Calculated properties

Formula & Symmetry & experimental value & Method & Remark & Formation energy per atom [eV/atom] \\
\hline
Sc2TiN & Immm & - & HSE06 & - & -1.0 \\
tetragonal WAl & No. 141 & - & MS1 & - & 0.0 \\
monoclinic Tl2SnMg2Te4 & No. 12 & - & MS0 & doubtful: it includes the strain energy of another functional's geometry & -0.5 \\
LaAu2Ga2 & I4/mmm & - & HSE06 & - & -0.7 \\
Ti3Sn & Cmcm & - & HSE06 & - & -0.3 \\
Sc2ZnAl3 & Pmm2 & - & PBEsol & - & -0.5 \\
orthorhombic TiNbWRu & No. 47 & - & TM & - & -0.3 \\
trigonal CsK2I3 & No. 164 & - & r2SCAN & - & -1.8 \\
orthorhombic Nb3Ga & No. 59 & - & r2SCAN+SOC & - & -0.2 \\
Cs4H4SeS3 & Cm & - & PBEsol & - & -0.8 \\
tetragonal BeAgAuGeS4 & No. 82 & - & HSE06 & - & -0.4 \\
tetragonal CoIrPt8 & No. 83 & - & PBEsol & - & 0.0 \\
monoclinic Ba4ZnCdAs4 & No. 8 & - & rev-vdW-DF2 & doubtful: it includes the strain energy of another functional's geometry & -1.0 \\
Ge2Se3 & R-3 & - & r2SCAN & doubtful: it includes the strain energy of another functional's geometry & -0.1 \\
YAlO3 & P63cm & YAlO3 (perovskite, Pnma): formation enthalpy -1813.4 kJ/mol (298 K) & r2SCAN & - & -3.5 \\
rhombohedral lithium aluminum disulfide & No. 166 & - & RPA@r2SCAN & - & -1.4 \\